First-principles data

formula & case & theory & remark & lower bound on log10 of the Si$_{3}$N$_{4}$:SiO$_{2}$ uptake-rate ratio at 150 °C & lower bound on log10 of the Si$_{3}$N$_{4}$:SiO$_{2}$ uptake-rate ratio at 250 °C & lower bound on log10 of the Si$_{3}$N$_{4}$:SiO$_{2}$ uptake-rate ratio at 350 °C & upper bound of the log10 uptake-rate ratio of Si$_{3}$N$_{4}$ to SiO$_{2}$ at 150 °C & upper bound of the log10 uptake-rate ratio of Si$_{3}$N$_{4}$ to SiO$_{2}$ at 250 °C & upper bound of the log10 uptake-rate ratio of Si$_{3}$N$_{4}$ to SiO$_{2}$ at 350 °C \\
\hline
NH$_{2}$/NH-terminated a-Si$_{3}$N$_{4}$ (4.3 and 4.3 nm⁻², respectively) versus OH-terminated a-SiO$_{2}$ (4.1 nm⁻²) & initial uptake of tricarbonyl(trimethylenemethane)ruthenium after the inhibitor trimethoxy(propyl)silane (100 Pa; a layer with a one-molecule gap in each cell wherever it stays), precursor gas at 10 Pa & transition-state theory on HSE06-D3(BJ)//r²SCAN+rVV10 (no better than guessing on published processes) & r2SCAN+rVV10 missed its lab check on sticking probabilities; first steps on ideal surfaces, not a film's selectivity; one patch of a glass that a learned potential made; the limits are for a further step that takes 1 s or no time; the reference surface relaxed to a lower form; the slab has a lower form; this approach missed its lab check on selectivity & -5.6 & -6.3 & -5.0 & -2.3 & 0.5 & 2.7 \\